compound	case	theory	remark	ΔE‡ (forward) [eV]	reverse barrier [eV]	energy of reaction (final minus initial state) [eV]
Si dangling bond back-bonded to two C and one O near the SiO2/3C-SiC(001) interface	0.7 Å into the 3C-SiC from interface 1, total charge 0, reaction: Si• + H2 → Si-H + H	HSE	one path at one site in one model; this method missed its lab check	0.70	0.05	0.65